[r²SCAN] InGa2Al2As5 (Cm, monoclinic), under biaxial strain of +2% in the (001) plane, other dimensions fixed: theoretical E_g = 1.0 eV
[GGA-PBEsol] MnCo7 (P4/mmm, tetragonal), under biaxial strain of +3% in the (001) plane, other dimensions fixed: average nearest-neighbor distance ⟨d_NN⟩ = 2.452 Å, shortest Co–neighbor distance in the first coordination shell = 2.447 Å, first-shell Co bond distance (max.) = 2.467 Å
[r²SCAN] Ga2AlP3 (Cmc2_1, orthorhombic), Cmc21 ordering, 44% unlike pairs: theoretical E_g = 1.9 eV
[GGA-PBEsol] YNbO4 (I-4m2), +1% uniaxial strain along [110]: mean strain normal to the load axis = -0.424 %
[PET-MAD-S 1.6 (machine-learned potential)] CoNiAs2 (P-3m1, trigonal), [11-20] axis strained uniaxially by -2.4%: strain energy E_s = 4.086 meV atom⁻¹, tension-positive uniaxial stress = -3.790 GPa
[PET-OMat-S (machine-learned potential)] ordered Al0.25In0.75P (P-43m, cubic): lowest ω_opt(Γ) (< 0 if imaginary) = 64.18 cm⁻¹
[rVV10] Si4CGe3 (Amm2, orthorhombic), [010] axis strained uniaxially by +0.8% (remark: doubtful): near-Fermi-level density of states (DOS, window half-width ≈ 0.2 eV) = 0.124 states/eV per atom
[LDA] Sn9Si7 (Cm), +2.4% biaxial strain in the (001) plane: mean atomic volume = 27 A^3/atom
[GGA-PBE] Pd3Cu3Sn2 (R-3m, rhombohedral): mean atomic volume = 16 A^3/atom
[PBE0@PBE] SnSiO4 (P2), -3% uniaxial strain along [010]: theoretical E_g = 4.7 eV
[GGA-PBE] NbWMo2 (Pm, monoclinic), -1.5% equibiaxial strain in (001): mean atomic volume = 16 A^3/atom
[r²SCAN] ordered Ta0.75Nb0.25C (Cmmm, orthorhombic): mean atomic volume = 11 A^3/atom